We ran DFT (r2SCAN) on Y₂Si₂O₇ (Cm) and found that its formation energy is -3.28 eV per atom. We ran hybrid DFT (HSE06) on CaMo2O4 (P-1) and found that its formation energy is -2.19 eV per atom.